Q: What does r2SCAN-L give for tetragonal Mg4RuCu3 [P4/mmm, no. 123]?
A: The energy of formation is -0.06 eV/atom.

Q: What does DFT (PBEsol) give for tetragonal AgPt4Zn3 [I4/mmm, no. 139] (in the MgPt4Zn3 lattice)?
A: The reflectance at 589 nm is 56.36 %, the refractive index at 589 nm is 2.631, the extinction coefficient at 589 nm is 3.306, the refractive index at 193 nm is 1.756 and the extinction coefficient at 193 nm is 1.694.

Q: What does DFT (r2SCAN) give for orthorhombic MoRuCo [Amm2, no. 38] (+1% equibiaxial strain in (001))?
A: The volume is 13.2 Å³/atom.

Task: estimate the r2SCAN-L result for orthorhombic SbAl4PAs4 [Imm2, no. 44].
Answer: energy of formation -0.36 eV/atom

Q: What does PET-OMAD-S (machine-learned potential) give for rhombohedral In4Al3As4P3 [R3m, no. 160]?
A: The lowest optical phonon at the zone centre (negative if imaginary) is 29.18 cm⁻¹.

Task: estimate the hybrid DFT (HSE06) result for monoclinic BiAlPAs [Cm, no. 8].
Answer: calculated band gap 0.50 eV

Q: What does DFT (r2SCAN) give for rhombohedral Ta2CoAl3 [R-3m, no. 166]?
A: The volume is 14.5 Å³/atom.

Task: estimate the DFT (PBEsol) result for hexagonal Mg2Ga [P-62c, no. 190] (at 8 GPa).
Answer: density 3.789 g/cm³, mean distance to the nearest neighbour 2.725 Å, longest distance from Ga to its first shell of neighbours 2.861 Å and change in volume -12.14 %
In the lab, Mg2Ga (P-62c) at ambient pressure shows a density of 3.25 g/cm³ (single crystal, X-ray density).

Task: estimate the MACE-MPA-0 (machine-learned potential) result for orthorhombic Sc10Sb3P5Te2 [Amm2, no. 38].
Answer: energy of formation -1.20 eV/atom

Task: estimate the DFT (r2SCAN) result for orthorhombic IrNiCuAl [Pmmm, no. 47] (remark: doubtful).
Answer: lattice constant a 3.444 Å

Task: estimate the GW (G₀W₀@PBEsol) result for monoclinic C38H22 [P2_1/c, no. 14].
Answer: calculated band gap 2.62 eV

Q: What does DFT (PBEsol) give for tetragonal CrRuFe2 [P4/mmm, no. 123] (+0.8% strain applied along the [110] axis) (remark: doubtful)?
A: The calculated band gap is 0.00 eV.

Task: estimate the DFT (PBEsol) result for NbPdSi [Pnma] (+2% biaxial strain in the (001) plane, other dimensions held).
Answer: density of states within about 0.4 eV of the Fermi level 0.581 states/eV per atom, energy relative to the unstrained cell 16.78 meV/atom and mean in-plane stress, positive in tension 8.622 GPa

Q: What does PET-OMat-S (machine-learned potential) give for tetragonal Hf3ScBi2 [P-4m2, no. 115]?
A: The lowest optical phonon at the zone centre (negative if imaginary) is 35.52 cm⁻¹.

Q: What does MACE-MPA-0 (machine-learned potential) give for cubic PdCu4Ga [F-43m, no. 216]?
A: The energy of formation is -0.06 eV/atom.

Task: estimate the PET-OMat-S (machine-learned potential) result for tetragonal CrHfPt6 [P4/mmm, no. 123].
Answer: volume 15.7 Å³/atom